First-principles data

crystal	space group	case	functional	result
MgErIr4 intermetallic	F-43m	-	AM05+U	density of states N(E) averaged over approximately EF ± 0.2 eV 0.891 states/eV per atom; spin polarization around the Fermi energy 1.21 %; maximum atom-resolved spin moment 2.971 μ_B
MoPtGa intermetallic	Cmmm	+2% [100] uniaxial strain	r2SCAN+SOC	density of states N(E) averaged over approximately EF ± 0.2 eV 0.598 states/eV per atom; strain energy per atom 1.557 meV per atom; stress along the uniaxial loading direction (positive for tension) 1.126 GPa